Relaxed structures from a DFT study of the gas-phase oxidative addition RhH(PF3)3 + HCl → RhH2Cl(PF3)3

They can include metastable forms and fragments. Learned potentials proposed many of the starting structures.

A free molecule (1 Cl, 9 F, 2 H, 3 P and 1 Rh atoms, singlet), relaxed in ωB97X-D3(BJ):
16
pbc="F F F"
Rh 0.24 0.172 -0.209
Cl 1.696 -0.847 1.429
F 0.323 -1.317 -3.083
P 0.758 -1.463 -1.602
F 2.26 -1.75 -1.798
F 0.248 -2.902 -1.328
F 1.535 2.585 1.475
P 0.255 2.161 0.729
F -0.808 2.523 1.804
F 0.079 3.379 -0.211
F -1.569 -0.401 2.464
P -1.424 -0.81 0.976
F -2.903 -0.626 0.525
F -1.402 -2.351 1.127
H -0.704 0.781 -1.287
H 1.415 0.866 -1.011
